Task: estimate the r2SCAN+U+rVV10 result for monoclinic KLiCrCl6 [C2].
Answer: formation energy -1.50 eV/atom

Task: estimate the r2SCAN+rVV10 result for monoclinic KGeVSe3 [P2_1/m].
Answer: magnetisation 0.16 T

Task: estimate the r2SCAN+rVV10 result for trigonal CsCeTeSe [P-3m1].
Answer: net magnetic moment 0.00 μB/atom

Q: What does r2SCAN+rVV10 shifted to the HSE06 gap give for Na2BaCaCl6 [R3]?
A: The refractive index at 589 nm (across c) is 1.66 and the refractive index at 589 nm (along c) is 1.65.

Task: estimate the HSE06 hybrid DFT result for tetragonal Y2Ni4RhAs3 [P-4m2].
Answer: calculated band gap 0.00 eV

Q: What does r2SCAN meta-GGA give for tetragonal RhPdZnAl [P4mm]?
A: The formation energy is -0.83 eV/atom.

Task: estimate the r2SCAN meta-GGA result for rhombohedral Ba6NiPdAu2 [R3].
Answer: plasma frequency 1.62 eV, rms Fermi velocity 3.03 ×10⁵ m/s, resistivity times mean free path 60.8 ×10⁻¹⁶ Ω m², lowest plasma frequency 1.54 eV, highest plasma frequency 1.78 eV and resistivity times mean free path along best axis 53.1 ×10⁻¹⁶ Ω m²

Task: estimate the r2SCAN meta-GGA result for monoclinic Y5Ag2 [C2/c].
Answer: formation energy -0.14 eV/atom

Q: What does r2SCAN meta-GGA give for tetragonal TiTaNi14 [P4/mmm]?
A: The plasma frequency is 2.81 eV, the rms Fermi velocity is 2.18 ×10⁵ m/s, the resistivity times mean free path is 18.7 ×10⁻¹⁶ Ω m², the lowest plasma frequency is 2.25 eV, the highest plasma frequency is 3.06 eV and the resistivity times mean free path along best axis is 17.2 ×10⁻¹⁶ Ω m².

Task: estimate the HSE06 hybrid DFT result for monoclinic NaFe(SO4)F [C2/c].
Answer: calculated band gap 4.45 eV

Q: What does HSE06 hybrid DFT give for monoclinic Na3AlCr2Se6 [C2/m]?
A: The calculated band gap is 1.77 eV.

Q: What does r2SCAN meta-GGA give for monoclinic CaY2HfP4 [P2/m]?
A: The elastic constant (C46) is 18.3 GPa.

Q: What does r2SCAN shifted to the HSE06 gap give for brownmillerite-type Sr2In2O5?
A: The refractive index at 589 nm (along a) is 1.99, the refractive index at 589 nm (along b) is 1.95 and the refractive index at 589 nm (along c) is 1.95.

Q: What does r2SCAN+rVV10 give for triclinic C14H10N4O6S [P-1]?
A: The volume is 10.2 Å³/atom.

Q: What does r2SCAN+rVV10 give for tetragonal PrAgSb2 [P4/nmm] (remark: 4f levels left out)?
A: The calculated band gap with spin-orbit coupling is 0.00 eV.

Task: estimate the r2SCAN meta-GGA result for monoclinic Ba2Ni2Ge2N [C2/m].
Answer: unscreened plasma energy of free electrons 3.20 eV, least unscreened plasma energy over polarisations 1.66 eV, lowest plasmon 11.46 eV, sunlight absorbed by an opaque piece 49 %, daylight through a 10 nm film 43 % and width of hyperbolic range 0.24 eV

Task: estimate the r2SCAN+rVV10 result for Cs2LiHSe [Amm2].
Answer: electron mass (along a) 0.44 m_e and electron mass (along b) 0.54 m_e

Task: estimate the r2SCAN meta-GGA result for cubic CaAu2Bi [Fm-3m].
Answer: plasma frequency 6.41 eV, rms Fermi velocity 8.36 ×10⁵ m/s and resistivity times mean free path 10.9 ×10⁻¹⁶ Ω m²

Task: estimate the r2SCAN+rVV10 result for rhombohedral CsRhTe2 [R-3m].
Answer: distance to the next valence band 0.00 eV

Q: What does r2SCAN shifted to the HSE06 gap give for BaTe3O8 [C2/c]?
A: The onset of direct absorption at 1 per μm is 4.31 eV, the calculated onset above band gap is 0.24 eV, the onset of direct absorption at 10 per μm is 4.57 eV, the direct absorption at 589 nm is 0.00 per μm and the efficiency of an ideal solar cell 0.5 μm thick by direct absorption is 0.0 %.

Q: What does HSE06 hybrid DFT give for orthorhombic calcium metatantalate [Pnma]?
A: The calculated band gap is 5.15 eV.
Experiment gives CaTa2O6 (phase not stated) a band gap of 4.0 eV.

Q: What does r2SCAN meta-GGA give for orthorhombic RbTaWO6 [Ima2]?
A: The mean Bader basin volume (Rb) is 29.3 Å³, the mean Bader basin volume (Ta) is 8.9 Å³, the mean Bader basin volume (W) is 8.9 Å³ and the mean Bader basin volume (O) is 15.3 Å³.

Q: What does r2SCAN meta-GGA give for orthorhombic Nb3Ni2Pt3 [Immm]?
A: The mean Bader charge (Nb) is 1.24 e, the mean Bader charge (Ni) is -0.21 e and the mean Bader charge (Pt) is -1.10 e.

Task: estimate the r2SCAN meta-GGA result for Y2V2Si2C [C2/m].
Answer: net magnetic moment 0.00 μB/atom